DFT results

TiVO4 [I41md]
functional: SevenNet-0 (machine-learned potential)
remark: without LO-TO splitting
highest zone-center phonon: 709 cm-1

Al2 C4 Ta3 Zr3 [P3m1, no. 156]
functional: DFT-r2SCAN
formation energy: -0.78 eV/atom

Fe5 Ge2 Hf1 Sn2 [Cm, no. 8], biaxially strained by +2% in the (100) plane
functional: PET-OMat-S (machine-learned potential)
volume: 16.6 Å³/atom

ordered Si0.5Ge0.25Sn0.25 [R3m, no. 160], [1-100] axis strained uniaxially by +2.4%
functional: rVV10
lowest optical phonon at the zone centre (negative if imaginary): 59.67 cm⁻¹

ordered Sn0.25Si0.75C [Amm2, no. 38], [100] axis strained uniaxially by +0.8%
functional: GFN1-xTB (tight binding)
volume: 11.7 Å³/atom

Cd2 O6 Sn1 Ti1 [R3, no. 146], biaxially strained by +2% in the (0001) plane
functional: PET-OMAD-S (machine-learned potential)
volume: 12.6 Å³/atom

Hf1 Nb1 O8 Zr2 [Pmm2, no. 25], biaxially strained by +3.6% in the (001) plane
functional: DFT-PBE
energy relative to the unstrained cell: 46.36 meV/atom
mean in-plane stress, positive in tension: 17.70 GPa

As1 B1 Ga1 N1 [P-6m2, no. 187], [11-20] axis strained uniaxially by -1%
functional: PBE+D3(BJ)
volume: 15.8 Å³/atom

B3 N1 P2 [P3m1, no. 156]
functional: GFN1-xTB (tight binding)
electron effective mass: 0.49 m_e

Cu1 Nb1 [P4/nmm, no. 129]
functional: DFT-PBE
density: 8.379 g/cm³
mean distance to the nearest neighbour: 2.677 Å
lattice constant a: 3.299 Å
lattice constant c: 5.698 Å
mean distance from the Nb site to its 14 nearest neighbours: 2.933 Å

Ge1 Mg1 N4 Pb2 [Aem2, no. 39]
functional: optB88-vdW
volume: 16.3 Å³/atom

Pt2 S7 Se1 Sn2 [P3m1, no. 156], biaxially strained by -2.25% in the (0001) plane
functional: PBE+D3(BJ)
lattice constant a: 3.553 Å
lattice constant c: 22.06 Å
density: 6.411 g/cm³
mean distance to the nearest neighbour: 2.479 Å
shortest distance from Sn to its first shell of neighbours: 2.551 Å
longest distance from Sn to its first shell of neighbours: 2.654 Å